formula	space group	case	method	electron affinity [eV]
V2P4S13	P-1, #2	(10-1) facet, outermost layer 7 S, subsurface 2 S, from the bulk band edges	r2SCAN+rVV10	4.95
Sr2Cu3O4Cl2	I4/mmm, #139	(112) facet, outermost layer Sr, subsurface CuO2Cl2, from the bulk band edges	HSE06	1.86
La6Ti3S14	P3	(01-11) surface, ending in half a plane of LaS over LaS and S, from the bulk band edges	r²SCAN	2.89
SrSiN2	P21/c, #14	(010) facet, outermost layer Sr, subsurface N, from the bulk band edges	HSE06	0.20
Sr3CaIrO6	R-3c, #167	(02-21) facet, outermost layer O (out of SrCaO2), subsurface O, Sr, Ir, Sr and O, from the bulk band edges	r²SCAN	3.27
Ag8SnSe6	Pmn21	(110) surface, ending in Se over Ag, Ag and Ag, from the bulk band edges	HSE06	5.00
ordered Mg0.25Cd0.25Zn0.5Se	I-42m, #121	(102) facet, outermost layer MgCdZn2Se4, subsurface MgCdZn2Se4, from the bulk band edges	r2SCAN+rVV10	4.16
BaMn2Si2O7	C2/c, #15	(001) facet, outermost layer MnO, subsurface O, from the bulk band edges	r2SCAN+U	1.76